Simulation summary

We ran HSE06 ΔSCF on r2SCAN+rVV10 geometries on a surface Zn atom (bonded to 3 O, and to C of the adsorbate; 1.6 Å below the adsorbate-free surface's top heavy atom) beside intact adsorbed GaMe3 on bare amorphous InGaZnO4 (coverage 0.86 per nm²) (remark: its lab check passed, but had no case like this; one small patch, and a learned potential made the glass; at best metastable, as a reacted form is lower) and found that its XPS chemical shift of Zn 2p3/2 from the substrate component is 0.32 eV.